Computed values

CoCs2RhS4 in No. 44 was studied in DFT (r2SCAN) (remark: doubtful: the cell and its end members may not have kept one structure), where its energy of mixing from CsCoS2 and CsRhS2 in the Immm structure equals 16.51 meV/atom.